GePd5Zr (P4/mmm)
functional: r2SCAN meta-GGA
bulk modulus: 172 GPa

alpha-Zr (P6_3/mmc), spin polarisation off
functional: r2SCAN meta-GGA
shear modulus: 41.1 GPa
Young's modulus: 108 GPa
observed: Zr (hcp, P63/mmc): shear modulus 35 GPa, Young's modulus 94.5 GPa (average)

Fe3MnNb2 (P6_3/mmc), (10-11)-oriented surface
functional: r2SCAN meta-GGA
surface energy: 2.62 J/m2

S5Sc5Se (C2/m)
functional: r2SCAN meta-GGA
formation energy: -2.15 eV/atom